Calculated properties

r2SCAN+rVV10 run on Nb(110) slab, initially bare, with F surface coverage of 4.3 atoms per square nanometre, reaction F(g) → F(surface), surface area of 0.92 nm² per cell (remark: this method missed its lab check) finished: mean reaction energy (from zero up to this coverage) = -6.00 eV
r2SCAN + transition-state theory run on substitutional hydrogen on an oxygen site, H_O, in amorphous indium hafnium zinc oxide (In:Hf:Zn = 3:1:2), averaged over sites (remark: a learned potential made the glass; not checked against measurements) finished: log10 of the lowest-barrier hop's rate per second (charge +1, from H on metal to a hydroxyl, at 100 °C) = -3.3, log10 of the lowest-barrier hop's rate per second (charge +1, from H on metal to a hydroxyl, at 250 °C) = 1.4, log10 of the lowest-barrier hop's rate per second (charge +1, from H on metal to a hydroxyl, at 400 °C) = 4.1
RPBE//rev-vdW-DF2 run on the reaction Ni(CH3CH(CH3)NC(CH3)NC(CH3)CH3)(iPr-amd)* → Ni(iPr-amd)* + CH3CH(CH3)NC(CH3)NC(CH3)CH3* on Al-terminated NiAl(100), iPr-amd: N,N'-diisopropylacetamidinate (remark: only an estimate, as no saddle converged) finished: activation barrier from the adsorbed reactant = 0.54 eV
r2SCAN ΔSCF on r2SCAN+rVV10 geometries run on hydroxylated monoclinic HfO2(-111), with 2.3 terminal OH and 2.3 bridging OH per nm², Cl atom (bonded to Si; accepting an H bond from O) of intact adsorbed SiMe2Cl2, coverage 0.76 per nm² (remark: its lab check passed, but had no case like this; partly dissociated, with a bond stretched by over 18%; at best metastable, as a reacted form is lower) finished: core-level Cl 2p3/2 binding energy (from the vacuum level of the adsorbate-free surface, calibrated to one measured line) = 204.12 eV
r2SCAN+rVV10 run on Pca2_1 Hf0.5Zr0.5O2 (100) slab in vacuum (6 cation layers), polar axis c, Hf and Zr in alternating planes, 1×2 cell, bare, doped with 1 Ca for Hf and 1 O vacancy per 51 Å² cell, dopants in the second cation layer at the face with the lower vacuum level before doping (remark: not checked against measurements; includes a move of the O vacancy to the surface) finished: solution energy (taking up rock-salt CaO and giving off monoclinic HfO2) = 0.669 eV per Ca, change on doping in the vacuum-level step (face with the higher vacuum level before doping minus face with the lower vacuum level before doping) = 0.11 eV
rev-vdW-DF2 run on C2H4 adsorbed on Hf/N-terminated HfN(100) (remark: this method missed its lab check) finished: adsorption energy (negative if bound) = -0.98 eV, formation energy (against CH4(g) and H2(g)) = 1.37 eV
transition-state theory on PBEsol with r2SCAN+rVV10's prefactor run on Bi monomer at a close-packed step on Cu(100) (remark: the same calculation in r2SCAN+rVV10 missed its lab check on barriers; the prefactor is assumed, and may be tenfold off) finished: rate per path of descending the step by exchange (25 °C) = 120 s⁻¹, rate per path of descending the step by exchange (100 °C) = 13000 s⁻¹, rate per path of descending the step by exchange (250 °C) = 2.8e+06 s⁻¹, rate per path of descending the step by exchange (400 °C) = 5.4e+07 s⁻¹
DFT (LDA) run on polar orthorhombic ZrO2 (space group 29) with a cation-site Sn fraction of 6.25%, epitaxially strained to the (001) plane of the polar phase at 0% biaxial strain, in its own lowest-energy orientation, single Zr30Sn2O64 SQS (remark: not checked against measurements) finished: calculated band gap (counting any defect levels) = 3.61 eV
DFT-PBEsol run on α-cristobalite SiO2(101) with a single-silanol density of 4.9 nm⁻², band of the scissor of CH2 bonded to two C (mixed with the bend of CH bonded to two C and Ru; 2 modes per cell) at the reacting site after the step Ru(chd)(CO)3 → Ru(chd)(CO)2* + CO (chd = 1,3-cyclohexadiene), in-plane cell area of 1.6 nm² (remark: not checked against measurements; the product may have lower forms) finished: infrared intensity (per cell, field normal to the surface) = 0.4 km/mol
r2SCAN+rVV10 run on single Si adatom on monolayer WSe2 (remark: this method missed its lab check on barriers; assumes that the spin changes freely along the path) finished: hopping diffusion barrier in the easiest direction = 0.379 eV
RPBE ΔSCF on r2SCAN+rVV10 geometries run on uncovered (111) face of CoSi2 with a terminal silicon–cobalt–silicon trilayer, surface Co atom (bonded to 7 Si, and to Br of the adsorbate; 0.5 Å below the adsorbate-free surface's top heavy atom; one of 2 alike) beside intact adsorbed TiBr4, areal coverage of 0.91 per square nanometer (remark: its lab check passed, but had no case like this; partly dissociated, with a bond stretched by over 18%; at best metastable, as a reacted form is lower) finished: core-level Co 2p3/2 binding-energy shift (relative to the substrate's own line) = -0.33 eV
DFT-r2SCAN run on Ga3AlP4 in P-43m, Ru on Al's site, an ordered alloy (remark: the spin is unsure) finished: unpaired electrons (charge +1) = 0.0, unpaired electrons (charge 0) = 1, unpaired electrons (charge -2) = 3, local moment on the Ru atom (charge 0, in its PAW sphere) = 0.47 μB, local moment on the Ru atom (charge -2, in its PAW sphere) = 1.49 μB
rev-vdW-DF2 run on bare tetragonal SrTiO3(001), TiO2-ended, ordered monolayer of the carboxylic acid C7H6O2 (R-COOH → RCOO* + H*, R = phenyl, H* on a surface anion), coverage 2.2 molecules nm⁻², 2 per surface cell (remark: not checked against measurements) finished: reaction energy per molecule (from the uncoated surface and the gas, negative if favourable) = -2.44 eV, reaction energy per area (from the uncoated surface and the gas, negative if favourable) = -5.4 eV/nm²
r2SCAN+rVV10 + harmonic transition-state theory on rescaled r2SCAN geometries and vibrations run on NbSi2 in P6222, P migration by the interstitial mechanism, on the way P takes a site of Si and pushes that atom out, in the fastest direction, along [001] (remark: not checked against measurements; one saddle of the network is mostly a move of host atoms, with an assumed prefactor; most of the impurity would be trapped at vacancies, so a measured diffusivity would be lower) finished: log10 of the diffusivity in m²/s (100 °C) = -17.1, log10 of the diffusivity in m²/s (400 °C) = -12.5, log10 of the diffusivity in m²/s (800 °C) = -10.3, activation energy of diffusion (Arrhenius slope at 400 °C) = 0.78 eV, log10 of the diffusion prefactor D0 in m²/s (400 °C) = -6.6
LAK on r2SCAN geometries run on GaAs (F-43m) at a substitutional Sc doping level of 3.4×10²⁰ cm⁻³ (Ga-site dopant fraction x = 1.56%), non-SOC calculation, ordered array of neutral impurities, host at its undoped r2SCAN lattice constants (remark: not checked against measurements) finished: shift of the valence band edge on doping (aligned at the host's cores) = -0.033 eV, spectral weight kept by the valence band edge = 98 %, share of the valence band edge on Sc = 1.7 %, shift of the conduction band edge on doping (aligned at the host's cores) = 0.021 eV, spectral weight kept by the conduction band edge = 95 %, share of the conduction band edge on Sc = 0.0 %
r2SCAN+rVV10 run on Ge(111), with one H on each top Ge atom, etch step (*Ge)2GeBr2 + Br(g) → (*Ge)GeBr3 + *Ge• (Br• breaking the Ge-Ge back bond; once the site has reacted with 1 HBr), 1.25 nm² cell (remark: its electronic state is in doubt) finished: length of the new Ge-Br bond in the product = 2.35 Å
RPBE on r2SCAN geometries run on RuSi in Pm-3m, dissolved Fe, rich limits set by the pure elements or spontaneous vacancies, ignoring other compounds (remark: the same calculation in r2SCAN missed its lab check) finished: equilibrium activation energy of diffusion by Si vacancies, from its most stable site (Ru-rich) = 3.31 eV, equilibrium activation energy of diffusion by Si vacancies, from its most stable site (Si-rich) = 4.73 eV
RPBE ΔSCF on r2SCAN+rVV10 geometries run on bare Ta(110), surface Ta atom (bonded to 10 Ta, and to 3 C of the adsorbate; 0.1 Å below the adsorbate-free surface's top heavy atom) beside reacted hexafluorobutadiene (split into 4 × F (on Ta) and C4F2 (on Ta)), coverage 0.81 per nm² (remark: its lab check passed, but had no case like this; other products may be lower) finished: core-level Ta 4f7/2 binding energy (from the Fermi level, calibrated to one measured line) = 21.92 eV, core-level Ta 4f7/2 binding-energy shift (relative to the substrate's own line) = 0.35 eV
a mean-field microkinetic model on optB88-vdW//rev-vdW-DF2 (worse than guessing on published processes) run on thermal ALD of Ir on Ir(100) from Ir(MeCp)(cod), then HCOOH, doses: 10 Pa for 2 s then 100 Pa for 10 s, with 5 s purges, cod: 1,5-cyclooctadiene (remark: this model missed its lab check; the model has no sink for the precursor's carbon, so any that stays limits growth; no growth of Ir, with solid C favoured; that may be false, as this functional puts deposition too far uphill) finished: net Ir growth per cycle (100 °C) = 0.00 atoms/nm², net Ir growth per cycle (200 °C) = 0.00 atoms/nm²
r2SCAN with semicore states run on amorphous GaZnO_x (Ga/Zn = 1/1), O atom (bonded to 1 Ga and 2 Zn at 1.81 to 1.98 Å), pristine structure from quench run 4 (remark: such values missed their lab check; a learned potential made the glass) finished: quadrupole coupling C_Q of ¹⁷O = 5.25 MHz
HISS + one-dimensional multiphonon theory with HSE06 coupling run on hexagonal La2O3 in P-3m1, C on La's site, net spin 3 μB at charge +4 and 2 μB at charge +3, in a metastable form at charge +3 (remark: it has rearranged away from the named sites; the same atoms are lower as another defect; the spin is unsure; the host also self-traps holes; the repulsion is overstated; such values missed their lab check badly, and real capture can be far faster) finished: direct multiphonon capture cross-section at 300 K (hole capture at charge +3) = 6e-20 cm²
ωB97M-V//ωB97X-D3(BJ) run on gaseous MoHCpCl2 finished: ground-state spin multiplicity = 3
DFT-r2SCAN run on hexagonal TaN in P-62m, no. 189, Al diffusing by the vacancy mechanism, Ta-site substitutional–vacancy pair, vacancy also on the Ta site (remark: this method missed its lab check; may not be converged with the cell's size) finished: activation energy of diffusion at a fixed vacancy concentration = 4.05 eV
HISS + one-dimensional multiphonon theory with HSE06 coupling run on diamond cubic Si in Fd-3m, no. 227, Sn_Si-N_i pair, spin magnetic moments of 0 and 1 μB in charge states +1 and 0, respectively (remark: from an extrapolated curve; other routes probably dominate; such values missed their lab check badly, and real capture can be far faster) finished: direct multiphonon capture cross-section at 300 K (electron capture at charge +1) = 5.1e-20 cm²